Within PBEsol, the band of the torsion of OH bonded to Si (mixed with the motion of the slab's own bonds; 6 modes per cell) on OH-functionalized Si(111) surface with one group bonded to each top-layer Si (computational cell 1.2 nm² in area) (remark: not checked against measurements; an idealized termination; rough, from few k-points) is found to have a total in-plane IR intensity per cell (both components added) of 0.6 km/mol.

Within PBEsol, the band of the Si-O stretch of OH bonded to Si (mixed with the bend of OH bonded to Si; motion of the slab's own bonds; the lower in wavenumber of 2 such; one mode per cell) at the reacting site after the step Hf-O-H* + ZrCl4 → Hf-O-ZrCl3* + HCl (earlier: HfCl4 binds at O-H and loses Cl as HCl, then H2O replaces the grafted group's Cl with OH, releasing HCl (three times)) on (101)-oriented alpha-cristobalite SiO2 with 4.9 Q3 Si-OH surface sites per nm² (computational cell 1.6 nm² in area) (remark: not checked against measurements; the product may have lower forms; rough, from few k-points) is found to have a total in-plane IR intensity per cell (both components added) of 210 km/mol.